First-principles data

With r2SCAN+rVV10, we obtain for V2AlC (0001) (P63/mmc) on top of LiGa (111) (Fd-3m) a W_sep of 2.38 J/m2, a smallest cross-interface atomic separation of 2.46 Å and a work function of V2AlC minus that of LiGa of 1.75 eV. Calculations on Cd (0001) deposited on Li3PO4 (010) (lithiophosphate type) with r2SCAN+rVV10 (remark: this method failed a lab check: a work of adhesion's change between two substrates) yield a W_sep of 0.39 J/m2, a work of adhesion (capped at twice the metal surface energy) of 0.39 J/m2 and a contact angle θ of 98 degrees. Calculations on Ca2Ta2O7 (110) (Fd-3m) on top of BaSnO3 (110) (Pm-3m) with r2SCAN+rVV10 yield a W_sep of 1.12 J/m2, a smallest cross-interface atomic separation of 1.99 Å and a dipole-induced potential shift at the interface of 0.02 eV. Calculations on PdIn on CdSe(0001) with r²SCAN yield an interface energy per unit area of 0.70 J/m2. With r2SCAN+rVV10, we obtain for GaP (100) (F-43m) on top of SrTe (100) (Fm-3m) a W_sep of 0.51 J/m2, a smallest cross-interface atomic separation of 2.72 Å and a dipole-induced potential shift at the interface of 0.97 eV. Calculations on MoS2 (0001) (R3m) covered by Bi4Se3 (0001) (R-3m) with r2SCAN+rVV10 with HSE06 band edges (remark: this method failed a lab check: a barrier's change between two metals on one substrate) yield an electron barrier height of 0.31 eV and a hole barrier height of 1.10 eV. Calculations on Ir (001) deposited on SrO-terminated SrTiO3 (001) (cubic perovskite type) with r2SCAN+rVV10 with HSE06 band edges (remark: the interface didn't stay intact) yield an electron barrier height of 1.03 eV. Calculations on a vertical GeH/MgPSe3 heterostructure of monolayers with r2SCAN+rVV10 with HSE06 band edges (remark: this method failed a lab check: barrier for holes) yield a VBO (MgPSe3 relative to GeH) of -1.481 eV. Calculations on Bi2Se3 (0001) (R-3m) covered by TaN (10-10) (P-6m2) with r2SCAN+rVV10 with HSE06 band edges (remark: this method failed a lab check: a barrier's change between two metals on one substrate) yield a hole barrier height of 0.40 eV. Calculations on SiS2 (010) (Ibam) covered by PrMg (100) (Pm-3m) with r2SCAN+rVV10 with HSE06 band edges (remark: this method failed a lab check: a barrier's change between two metals on one substrate; 4f levels left out) yield an electron barrier height of 2.09 eV and a hole barrier height of 1.79 eV. Calculations on Ti3Pt on amorphous Al2O3 with r²SCAN (remark: a learned potential made the glass) yield a vacuum WF of the gate electrode with the dielectric removed of 3.629 eV and a work of separation W_sep without relaxation of 3.520 J/m2. With r2SCAN with HSE06 band edges, we obtain for the RuO2/diamond (100) contact (remark: this method failed its lab check) an electron barrier height of 3.45 eV and a hole barrier height of 1.85 eV.